First-principles data

We ran DD-r2SCAN on the C_O-H_i complex in β-gallium oxide (3-coordinate O site, mean O–Ga bond length 1.91 Å, spin-only moments 0 μB (charge +1) and 1 μB (charge 0), charge +1 in a higher-lying local minimum) (remark: a lower electronic state was found; one charge is never the lowest (negative U); one vibration describes it poorly; from an extrapolated curve; such values missed their lab check) and found that its Huang–Rhys factor S for relaxation in charge state 0 from the geometry of charge state +1 is 67.
When the Ge_Si-Zr_Si complex in quartz (silica) (P3_221, trigonal) (total magnetic moment 0 μB for q = 0 and 1 μB for q = -1) is calculated with r2SCAN meta-GGA (remark: the same atoms are lower as another defect; the pair isn't bound at some charges; one vibration describes it poorly; such values missed their lab check), the Huang–Rhys factor S for relaxation in charge state 0 from the geometry of charge state -1 is 140, the ħΩ (charge 0, 0/-1 configuration coordinate) is 20 meV, the ħΩ (charge -1, 0/-1 configuration coordinate) is 23 meV and the full width at half maximum of the emission band at 0 K for hole capture at charge -1 is 0.63 eV.